Q: What does HISS give for ordered PbSe0.8Te0.2 (No. 12) (+1.5% uniaxial strain along [001], other dimensions held)?
A: The calculated band gap is 0.91 eV.